{"compound": "amorphous InGaZnO4 (cooled at 270 K/ps)", "system": "O atom (neighbours In at 2.09 Å (which has 3 O), In at 2.20 Å (5 O), In at 2.30 Å (6 O); 3.23 Å from the defect) at an O vacancy (charge 0; the missing O was bonded to 3 In and 1 Ga; nearest metals In at 1.5 Å, In at 2.1 Å, In at 2.4 Å, Ga at 2.8 Å and In at 3.7 Å)", "method": "LAK on r2SCAN geometries", "remark": "such values missed their lab check; a learned potential made the glass", "electric quadrupole coupling constant C_Q of the O-17 nucleus [MHz]": 4.18, "electric field gradient asymmetry parameter": 0.86}
{"compound": "amorphous 2:1:1 indium-gallium-zinc oxide", "system": "O atom (bonded to 3 In and 1 Ga; 3.43 Å from the defect) at interstitial H (charge +1; as a hydroxyl; nearest metals In at 2.5 Å, Ga at 2.7 Å, In at 2.7 Å, In at 2.8 Å and In at 3.1 Å)", "method": "LAK on r2SCAN geometries", "remark": "such values missed their lab check; a learned potential made the glass", "electric quadrupole coupling constant C_Q of the O-17 nucleus [MHz]": -2.44}
{"compound": "amorphous 1:3:6 indium-gallium-zinc oxide", "system": "O atom (bonded to 1 In, 1 Ga and 2 Zn; 3.17 Å from the defect) at an O vacancy holding two H (charge 0; as two H on metals; the missing O was bonded to 1 Ga and 3 Zn; nearest metals Zn at 2.0 Å, Zn at 2.1 Å, Ga at 2.6 Å, Zn at 2.8 Å and Zn at 3.3 Å)", "method": "r2SCAN meta-GGA", "remark": "such values missed their lab check; a learned potential made the glass", "electric quadrupole coupling constant C_Q of the O-17 nucleus [MHz]": -3.10, "electric field gradient asymmetry parameter": 0.37}
{"compound": "amorphous 2:1:2 indium-gallium-zinc oxide", "system": "O atom (bonded to 1 In and 3 Zn at 1.90 to 2.52 Å), non-defective cell, melt-quench realization 4", "method": "LAK on r2SCAN geometries", "remark": "such values missed their lab check; a learned potential made the glass", "electric quadrupole coupling constant C_Q of the O-17 nucleus [MHz]": -2.63}
{"compound": "amorphous 3:1:2 indium-gallium-zinc oxide", "system": "O atom (bonded to 1 In, 1 Ga and 1 Zn at 1.80 to 2.07 Å), non-defective cell, melt-quench realization 3", "method": "HSE06 on r2SCAN geometries", "remark": "such values missed their lab check; a learned potential made the glass", "electric quadrupole coupling constant C_Q of the O-17 nucleus [MHz]": 5.18}
{"compound": "amorphous In-Ga-Zn oxide (In:Ga:Zn = 4:2:3)", "system": "O atom (bonded to 2 In, 1 Ga and 1 Zn; 2.73 Å from the defect) at an O vacancy holding two H (charge +2; as one H on metal and a hydroxyl; the missing O was bonded to 3 In and 1 Zn; nearest metals In at 2.0 Å, Zn at 2.1 Å, In at 2.3 Å, In at 2.7 Å and Ga at 3.1 Å)", "method": "LAK on r2SCAN geometries", "remark": "such values missed their lab check; a learned potential made the glass; the sign means little, as η is near 1", "electric quadrupole coupling constant C_Q of the O-17 nucleus [MHz]": 1.93}
{"compound": "amorphous 2:2:1 indium-gallium-zinc oxide", "system": "O atom (bonded to 2 In and 1 Ga at 1.85 to 2.17 Å), non-defective cell, melt-quench realization 4", "method": "r2SCAN meta-GGA", "remark": "such values missed their lab check; a learned potential made the glass", "electric quadrupole coupling constant C_Q of the O-17 nucleus [MHz]": 5.16, "electric field gradient asymmetry parameter": 0.56}
{"compound": "amorphous 3:1:1 indium-gallium-zinc oxide", "system": "O atom (bonded to 1 In, 1 Ga and 1 Zn; 2.91 Å from the defect) at interstitial H (charge -1; as H on metal; nearest metals In at 1.8 Å, In at 2.2 Å, Ga at 2.9 Å, In at 3.0 Å and Zn at 3.7 Å)", "method": "LAK on r2SCAN geometries", "remark": "such values missed their lab check; a learned potential made the glass; usually not the lowest form at this charge; includes a lasting rearrangement of the glass; the sign means little, as η is near 1", "electric quadrupole coupling constant C_Q of the O-17 nucleus [MHz]": 3.97}
{"compound": "amorphous 1:2:1 indium-gallium-zinc oxide", "system": "O atom (bonded to 1 In, 1 Ga and 1 Zn at 1.79 to 2.15 Å), non-defective cell, melt-quench realization 2", "method": "HSE06 on r2SCAN geometries", "remark": "such values missed their lab check; a learned potential made the glass", "electric quadrupole coupling constant C_Q of the O-17 nucleus [MHz]": 5.83}
{"compound": "a-In-Zn-O (cation ratio In:Zn = 2:1)", "system": "O atom (bonded to 4 In at 2.10 to 2.25 Å), non-defective cell, melt-quench realization 1", "method": "r2SCAN meta-GGA", "remark": "such values missed their lab check; a learned potential made the glass", "electric quadrupole coupling constant C_Q of the O-17 nucleus [MHz]": 2.41, "electric field gradient asymmetry parameter": 0.57}
{"compound": "amorphous In-Ga-Zn oxide (In:Ga:Zn = 10:1:1)", "system": "O atom (bonded to 4 In at 2.14 to 2.32 Å), defect-free, quenched sample 2", "method": "r2SCAN with semicore states", "remark": "such values missed their lab check; a learned potential made the glass", "electric quadrupole coupling constant C_Q of the O-17 nucleus [MHz]": 2.38}
{"compound": "amorphous In-Ga-Zn oxide (In:Ga:Zn = 4:1:1)", "system": "O atom (bonded to 4 In at 2.12 to 2.31 Å), defect-free, quenched sample 1", "method": "r2SCAN meta-GGA", "remark": "such values missed their lab check; a learned potential made the glass", "electric quadrupole coupling constant C_Q of the O-17 nucleus [MHz]": 2.76, "electric field gradient asymmetry parameter": 0.52}